Simulation summary

compound; case; functional; remark; result
Ga vacancy with added 2 H near the interface of amorphous SiO2 on amorphous InGaZnO4 (model 2); 2.4 Å into the amorphous InGaZnO4 from interface 1; HISS; "one site in one model; includes a wider rearrangement of the stack; not checked against measurements"; total detachment energy of 2 H to free atoms, Fermi level at the valence band edge of amorphous InGaZnO4 11.56 eV
an O vacancy with added 2 H near the interface of amorphous Al2O3 on amorphous InGaZn4O7; 0.4 Å into the amorphous Al2O3 from interface 2; r2SCAN; "one site in one model; a nearby site is lower; a lower state of another sort isn't counted; includes a wider rearrangement of the stack; an unsure charge correction; a lower structure may be missing; the passivant doesn't stay bonded at the defect; not checked against measurements"; "total detachment energy of 2 H to free atoms, Fermi level at the valence band edge of amorphous InGaZn4O7 8.06 eV; Eb relative to 2 free H atoms (positive if bound), EF at midgap of a-InGaZn4O7 6.73 eV; energy required to remove 2 H as free atoms, with EF at the CBM of amorphous InGaZn4O7 5.41 eV"
an O vacancy with added 2 H near the interface of amorphous Al2O3 on amorphous InGaZnO4; 0.2 Å into the amorphous InGaZnO4 from interface 1; HSE06; "one site in one model; a lower structure may be missing; the passivant doesn't stay bonded at the defect; an unsure charge correction; its depth differs with its charge; not checked against measurements"; "total detachment energy of 2 H to free atoms, Fermi level at the valence band edge of amorphous InGaZnO4 10.22 eV; Eb relative to 2 free H atoms (positive if bound), EF at midgap of a-InGaZnO4 7.59 eV"
O vacancy with 2 added H atoms near the amorphous Al2O3/amorphous InGa3Zn2O8 interface; 2.6 Å into the amorphous InGa3Zn2O8 from interface 1; HSE06; "one site in one model; includes a wider rearrangement of the stack; not checked against measurements"; energy required to remove 2 H as free atoms, with EF at the CBM of amorphous InGa3Zn2O8 5.52 eV